Calculated properties

r2SCAN+rVV10 with HSE06 band edges gives the SrTiO3 (100)/SrTiN2 (001) interface a hole barrier from the film into the substrate of -1.24 eV and an electron barrier from the substrate into the film of 0.182 eV.